We ran r²SCAN on CeZnAsN (102) [P4/nmm, tetragonal] (remark: on (102), C next to Zn, H to As) and found that its E_ads(dissociated CH₄, adjacent fragments, r2SCAN) is 1.32 eV.
We ran r²SCAN on NaIr₅Zn₂Al₂As [I4/mmm, tetragonal] and found that its heat of formation is -0.6 eV per atom.
We ran HSEsol on Cu16Zn7InSn8PTe7Se24 [Cm] and found that its D_calc is 5.81 g/cc and its ΔE vs. competing phases is 23 meV per atom.
When Be₂Ge₃As₂Te [P4̄m2, tetragonal] is calculated with G₀W₀@r2SCAN (with r2SCAN's spin-orbit coupling added), the calculated minimum direct band gap (G0W0+SOC) is 1.27 eV and the calculated minimum direct gap minus fundamental gap from G0W0 with spin-orbit coupling is 0.00 eV.
When U₃Cu₃Sn₄ [I4̄3d, cubic] is calculated with r²SCAN, the maximum on-site magnetic moment is 2.39 Bohr magnetons, the net magnetization is 0.00 T, the magnitude of the spin polarisation P at the Fermi energy is 0.00 % and the energy change from FM to the most stable non-FM ordering is -45 meV per magnetic atom.
When AsTeS₂ [P1, triclinic] is calculated with HSE, the calculated lowest direct bandgap is 1.59 eV.
When a helium interstitial defect in LaPt₂Al [P6₃/mmc, hexagonal] is calculated with r²SCAN, the He–host binding energy for a single guest atom is -1.08 eV, the ΔV_rel(He_i) is 4.0 Å³ and the change in total magnetic moment of the cell on adding one He atom is 0.00 Bohr magnetons.
When RuAsTe [P2₁/c, monoclinic] is calculated with HSE, the calculated band-gap energy is 1.7 eV.
When Li₄CaMo₃O₁₂ [I4̄2d, tetragonal] is calculated with r²SCAN, the magnetic moment per atom is 0.0 Bohr magnetons per atom.
We ran r²SCAN on NiPtSn (0001) [P6₃/mmc, hexagonal] and found that its H adsorption energy (r2SCAN) is 0.05 eV.
When Cu₂BeSiTe₄ [Pc, monoclinic] is calculated with r²SCAN, the D_calc is 5.59 g/cc, the ΔE vs. competing phases is 15 meV per atom and the cohesive energy of the solid is 3.37 eV per atom.
We ran r²SCAN on Li15MnO8 [Pm] and found that its heat of formation is -1.7 eV per atom.
We ran r2SCAN+U on Ti₇Cl₁₆ [P2₁/c, monoclinic] and found that its shear modulus G is 10 GPa and its elastic modulus is 25 GPa.
We ran r²SCAN on Fe₂SbTe₃ [P2₁, monoclinic] and found that its D_calc is 7.20 g/cc, its ΔE vs. competing phases is 114 meV per atom, its cohesive energy of the solid is 3.13 eV per atom and its density of states at the Fermi level is 0.44 per eV per atom.
When HfNBr [Pmmn, orthorhombic] is calculated with r²SCAN, the D_calc is 6.87 g/cc, the ΔE vs. competing phases is -151 meV per atom and the cohesive energy of the solid is 6.07 eV per atom.
We ran r2SCAN+rVV10 on Li₂Ag₄Mg₃Cd₃F₁₈ [P4/mbm, tetragonal] and found that its magnetic moment per atom is 0.0 Bohr magnetons per atom.
We ran r²SCAN on Zr₄Ti₃Ge₂C₆ [P6₃/mmc, hexagonal] and found that its calculated band-gap energy is 0.0 eV.
We ran GGA-PBEsol on a dilute Cu solute in HfTa2C2 [R-3m] and found that its solution energy of Cu is 3.05 eV, its copper solution energy E_sol at saturation is 3.05 eV, its change in supercell volume due to one Cu atom is -2.7 Å³ and its ΔH_sol(saturation) − ΔH_sol(elemental reference) is 0.00 eV.
We ran r²SCAN on Sc₂MoAl₃ [R3̄m, rhombohedral] and found that its heat of formation is -0.5 eV per atom.
When Ca₁₃Bi₃Se₄I₉ (112̄0) [R3, rhombohedral] is calculated with r²SCAN, the surface energy σ is 0.3 J/m^2.
When Cs₂MgSnSe₂S₂ [P2₁2₁2, orthorhombic] is calculated with GGA-PBEsol, the D_calc is 4.32 g/cc and the ΔE vs. competing phases is 62 meV per atom.
We ran r2SCAN+rVV10 on K₂Pd₃Ge₃ [P4/nmm, tetragonal] and found that its heat of formation is -0.4 eV per atom.
When Ni₁₆GaSi₃₁ [R3m, rhombohedral] is calculated with r²SCAN, the cell volume per atom is 13 A^3/atom.
When Rb2LiTaO4 [C2221] is calculated with r²SCAN, the cell volume per atom is 18 A^3/atom.
When LaNi₂Ru₃ [P6/mmm, hexagonal] is calculated with r²SCAN, the heat of formation is 0.0 eV per atom.
When Sc₂SnTe (001) [P4/nmm, tetragonal] is calculated with r²SCAN, the work function Φ is 3.6 eV.
We ran r²SCAN on Sn₃SiO₅ [P2₁, monoclinic] and found that its heat of formation is -1.9 eV per atom.
When Li2SrHf2N4 [R-3m] is calculated with r²SCAN, the D_calc is 8.03 g/cc and the cohesive energy of the solid is 5.55 eV per atom.
When LaMgZnTaO₆ [P4₂/n, tetragonal] is calculated with HSE, the calculated lowest direct bandgap is 5.17 eV.
We ran r²SCAN on NiCuGe₂ (013) [Pmma, orthorhombic] (no spin) (remark: perhaps lowered by a distortion) and found that its surface energy σ is 1.1 J/m^2.
We ran r²SCAN on MnB13C [Ima2] and found that its magnetic moment per atom is 0.0 Bohr magnetons per atom.
We ran HSEsol on CsNa2Ge3S6 [P-1] and found that its calculated band-gap energy is 2.8 eV.